HgMnMg$_{2}$Te$_{4}$ in P3m1; M11 (remark: not the ground state); largest spin moment on one atom: 4.832 μB
AgY$_{2}$NaSe$_{4}$ in P2/m, at 3 GPa; r²SCAN; volume: 23.5 Å³ per atom
NiBaF$_{6}$ in R$\bar{3}$m, +1% uniaxial strain along [1-100]; GGA-PBEsol; static permittivity: 9.6
SnCdS$_{2}$ in P6$_{3}$mc; HSE; theoretical smallest direct gap: 2.093 eV
AlMo$_{2}$TaB$_{8}$ in P6/mmm; MS-PBEl (remark: doubtful: it includes the strain energy of another functional's geometry); energy of formation: -0.31 eV per atom
HfGeO$_{4}$ in P$\bar{4}$2$_{1}$m; r²SCAN; lowest optical phonon at the zone centre (negative if imaginary): 94.06 cm⁻¹
ordered Mg$_{0.5}$Cd$_{0.5}$O in R3m; PBEsol+D3(BJ) (remark: doubtful); mean electronic relative permittivity: 4.870; long-wavelength refractive index (mean over directions): 2.207
CuTiZr$_{2}$ in P4/mmm; SevenNet-0 (machine-learned potential) (remark: doubtful: it relaxed to a cell whose proportions differ from the given one's by over 8%); lowest optical phonon at the zone centre (negative if imaginary): 95.32 cm⁻¹
Sr$_{4}$As$_{2}$O in I4mm; GGA-PBEsol; density: 4.589 g/cm³; mean distance to the nearest neighbour: 2.714 Å; lattice constant a: 4.804 Å; lattice constant c: 16.19 Å; mean distance from the As site to its 9 nearest neighbours: 3.325 Å
Zr$_{3}$Sc in P4/mmm, on the lattice of YZr3; PET-OMat-S (machine-learned potential) (remark: without LO-TO splitting); top optical phonon: 138 cm⁻¹
theta-Al2O3 in C2/m, +0.8% uniaxial strain along [100]; r²SCAN; lowest optical phonon at the zone centre (negative if imaginary): 197.8 cm⁻¹; mean lattice thermal conductivity at 300 K: 39.62 W/(m K); mean lattice thermal conductivity at 300 K with a single isotope of each element: 39.69 W/(m K) [experiment: unstrained Al2O3 (sapphire, R-3c): thermal conductivity 0.35 W/(cm K) (300 K)]
Ga$_{4}$SrBaO$_{8}$ in P$\bar{3}$1m; MACE-MPA-0 (machine-learned potential); shear modulus (Hill average): 35.64 GPa; Young's modulus (Hill average): 94.08 GPa; elastic constant C11: 141.8 GPa; elastic constant C12: 85.44 GPa; elastic constant C13: 48.77 GPa; elastic constant C33: 138.6 GPa
Mo$_{3}$NbTi$_{2}$N$_{6}$ in R3; GGA-PBEsol; elastic constant C33: 816.3 GPa; elastic constant C44: 274.1 GPa; Poisson's ratio (Hill average): 0.235; longitudinal speed of sound in a polycrystal: 8.960 km/s; transverse speed of sound in a polycrystal: 5.273 km/s; elastic Debye temperature: 813.3 K
BiLuO$_{3}$ in R$\bar{3}$; r²SCAN; lowest optical phonon at the zone centre (negative if imaginary): 97.86 cm⁻¹; mean lattice thermal conductivity at 300 K: 3.396 W/(m K); lattice thermal conductivity across the c axis at 300 K: 3.513 W/(m K); lattice thermal conductivity along the c axis at 300 K: 3.164 W/(m K); mean lattice thermal conductivity at 300 K with a single isotope of each element: 3.397 W/(m K)
VBiO$_{4}$ in I4$_{1}$/amd, on the lattice of YVO4; HSE; theoretical smallest direct gap: 3.299 eV
YSeF in P-6m2; HLE16; mean electron mass: 0.46 electron masses
InRbSbH in P3m1; GGA-PBEsol; elastic Debye temperature: 187.5 K
half-Heusler CuMgSb; GGA-PBEsol; bulk modulus: 75 GPa
LiSb$_{3}$O$_{4}$Cl$_{2}$ in Amm2, +2% biaxial strain in the (100) plane; PBE0; lowest optical phonon at the zone centre (negative if imaginary): 60.37 cm⁻¹
TiAu2Cd in Fm-3m; v2-sregTM; density of states within about 0.2 eV of the Fermi level: 0.565 states/eV per atom; mean Fermi velocity: 4.710 10⁵ m/s
TlSbF6 in R-3; PET-MAD-S 1.6 (machine-learned potential); elastic constant C44: 6.56 GPa; Poisson's ratio (Hill average): 0.270; longitudinal speed of sound in a polycrystal: 2.436 km/s; transverse speed of sound in a polycrystal: 1.368 km/s; elastic Debye temperature: 179.3 K
Hf3ZrCN3 in Pm-3m; GGA-PBEsol; energy of formation: -1.78 eV per atom
NaPbSeCl in R3m; WC; mean electron mass: 0.34 electron masses
InAgAuSn in I$\bar{4}$m2; r²SCAN+rVV10 (remark: doubtful); mean Fermi velocity: 10.15 10⁵ m/s
RuTa$_{3}$ in P4/mmm; PET-OMat-S (machine-learned potential); volume: 17.1 Å³ per atom
CdBeSSe in Pmm2; r²SCAN; hole mass (harmonic mean over directions): 0.403 m_e
CuAsSe in Pnma; GGA-PBEsol; lowest optical phonon at the zone centre (negative if imaginary): 35.78 cm⁻¹; mean lattice thermal conductivity at 300 K: 7.075 W/(m K); mean lattice thermal conductivity at 300 K with a single isotope of each element: 7.151 W/(m K)
CuIrTi in Cmcm; PET-OMAD-S (machine-learned potential); volume: 14.2 Å³ per atom
ZnPt in P4/nmm; optB88-vdW; density of states within about 0.2 eV of the Fermi level: 0.381 states/eV per atom; mean Fermi velocity: 6.876 10⁵ m/s
Ni$_{5}$Co in P2/m; PET-OMat-S (machine-learned potential); volume: 10.8 Å³ per atom
PdPtIn2 in Fm-3m; HSE; bulk modulus: 145 GPa
KB$_{2}$NbO$_{6}$ in R$\bar{3}$; r²SCAN; theoretical smallest direct gap: 3.206 eV